Task: estimate the r2SCAN+U+rVV10 result for Cu2SiC2O2F6 (01-12) [P-3] (remark: perhaps lowered by a distortion).
Answer: surface energy per unit area 0.09 J/m2

Q: What does r2SCAN meta-GGA give for Hf3CoIr2Bi3 (132) [Imm2] (NSP calculation) (remark: may be polar)?
A: The surface energy per unit area is 1.54 J/m2.

Q: What does r2SCAN meta-GGA give for Ba2Si3O6(TeO3)2 (111) [P213]?
A: The surface energy per unit area is 0.90 J/m2.

Task: estimate the r2SCAN+rVV10 result for La3BiO2Se (01-12) [R3m].
Answer: surface energy per unit area 0.89 J/m2

Q: What does r2SCAN+rVV10 give for the (001) surface of Cs2Au3 [Immm]?
A: The surface energy per unit area is 0.37 J/m2.

Task: estimate the r2SCAN meta-GGA result for BeGeN2 (010) [Pmc21] (remark: may be polar).
Answer: surface energy per unit area 2.34 J/m2

Q: What does r2SCAN meta-GGA give for Fe3Co2Ir3 (102) [P4mm]?
A: The surface energy per unit area is 2.69 J/m2.

Task: estimate the r2SCAN meta-GGA result for Ru3OsSi4 (10-10) [R3] (remark: may be polar).
Answer: surface energy per unit area 2.53 J/m2

Q: What does r2SCAN+rVV10 give for CsRbK2Pd2P4 (011) [Amm2]?
A: The surface energy per unit area is 0.37 J/m2.

Task: estimate the r2SCAN+rVV10 result for the (10-17) surface of Sn2P2S6 (tin thiohypodiphosphate) [R-3] (remark: perhaps lowered by a distortion).
Answer: surface energy per unit area 0.17 J/m2

Task: estimate the r2SCAN meta-GGA result for FeCoSi2 (010) [P21/m].
Answer: surface energy per unit area 2.13 J/m2

Task: estimate the r2SCAN+rVV10 result for Li7MgCu4Ge4 (110) [P-43m].
Answer: surface energy per unit area 1.10 J/m2

Q: What does r2SCAN+U give for CuRhO2 (21-30) [P63/mmc]?
A: The surface energy per unit area is 1.50 J/m2.

Q: What does r2SCAN meta-GGA give for the (201) surface of CaSe2 [Pa-3]?
A: The surface energy per unit area is 0.53 J/m2.

Q: What does r2SCAN meta-GGA give for Ba3Tb4O9 (100) [P21]?
A: The surface energy per unit area is 0.89 J/m2.

Task: estimate the r2SCAN meta-GGA result for the (110) surface of Pd2TiO6 [P42/mnm].
Answer: surface energy per unit area 1.20 J/m2

Task: estimate the r2SCAN meta-GGA result for NbW3 (110) [Pm-3n].
Answer: surface energy per unit area 3.02 J/m2

Task: estimate the r2SCAN meta-GGA result for LaNb7O19 (10-10) [P321].
Answer: surface energy per unit area 1.12 J/m2

Q: What does r2SCAN meta-GGA give for the (201) surface of MnFeSi2 [P21]?
A: The surface energy per unit area is 1.88 J/m2.

Q: What does r2SCAN meta-GGA give for Ta2W3Si10 (10-1) [C2/m]?
A: The surface energy per unit area is 2.37 J/m2.

Task: estimate the r2SCAN+U result for Au4WO5 (101) [I4].
Answer: surface energy per unit area 0.58 J/m2

Q: What does r2SCAN meta-GGA give for CuAlGeSiAs4 (102) [I-4] (remark: may be polar)?
A: The surface energy per unit area is 0.81 J/m2.

Task: estimate the r2SCAN meta-GGA result for the (10-1) surface of Sc4TiTaMo4C10 [P2/m] (remark: perhaps lowered by a distortion).
Answer: surface energy per unit area 2.28 J/m2

Task: estimate the r2SCAN+U result for CdNiO3 (11-20) [R-3] (NSP calculation) (remark: may be polar).
Answer: surface energy per unit area 1.34 J/m2